When rhombohedral Al3B4N6As in R3m (biaxially strained by -0.8% in the (0001) plane) is calculated with r2SCAN meta-GGA (remark: doubtful: a label or description may not fit the structure that was computed), the longest As–neighbour distance in the first coordination sphere is 1.936 Å.